DFT results

crystal & symmetry & case & functional & remark & conduction-band effective mass [m0] \\
\hline
Mg5S3Te2 & Immm & - & TASK & doubtful & 0.33 \\
Cs$_{2}$AgRhF$_{6}$ & Fm$\bar{3}$m, #225 & - & r2SCAN & - & 0.97 \\
Ag2N2C2SO & Pm & - & r²SCAN+D3(BJ) & - & 0.69 \\
ScIn3GaN5 & R3m & - & AM05 & - & 0.11 \\
MgCd2Zn2Se5 & R3m & - & PBEsol & - & 0.09 \\
PdGeS$_{2}$Te & C2/m, #12 & - & r²SCAN+rVV10 & doubtful & 0.62 \\
Mg$_{2}$VBr$_{6}$ & C2/m, #12 & 2D sheet, 2 ML & r²SCAN+D3(BJ) & doubtful: differences from other cells or methods may come from unequal k-meshes, smearings or other settings & 1.90 \\
NaLiNb$_{2}$Se$_{4}$ & P$\bar{3}$m1, #164 & - & PBEsol & - & 0.52 \\